1. saddle point for the gas-phase Si(OCH₃)₄ + AlH₃ → SiH(OCH₃)₃ + AlH₂(CH₃O) ligand-exchange reaction, singlet pathway: ωB97X-D3(BJ) distance between the Si and O atoms of the bond being broken 2.41 Å, Mayer bond order of the scissile silicon–oxygen bond 0.18, distance between the Al and H atoms of the bond being broken 1.82 Å, Mayer bond order of the scissile aluminum–hydrogen bond 0.29, r(Si–H) for the bond being formed 1.54 Å, Mayer bond order of the developing silicon–hydrogen bond 0.66
2. the reactant complex of the gas-phase reaction Si(OCH3)3(CH2CH2CH3) + SiH(OSiH3)3 → SiH(OCH3)2(CH2CH2CH3) + Si(OCH3)(OSiH3)3, singlet; second reactant: a molecular model of a hydride; surface modeled: silica: ωB97X-D3(BJ) separation of the silicon and oxygen atoms between which the reaction forms a bond 3.03 Å, MBO of the Si–O bond that forms in the reaction 0.02
3. the reactant complex of the gas-phase reaction CH3C(O)OH + Si(CH3)(OSiH3)3 → CH4 + Si(OSiH3)3(OC(O)(CH3)), singlet; second reactant: a molecular model of a methyl; surface modeled: a low-k organosilicate: ωB97X-D3(BJ) separation of the silicon and oxygen atoms between which the reaction forms a bond 3.29 Å, MBO of the Si–O bond that forms in the reaction 0.04
4. Si-O scission intermediate (SiO₂ model cluster: Si(OH)₂F-OSiH₃, etching species: OH⁻, solvent: water), 2 further explicit waters, etchant at 1 mol/L, associative path; at this point: adduct: B3LYP-D4/C-PCM distance between the central Si and the leaving O 1.745 Å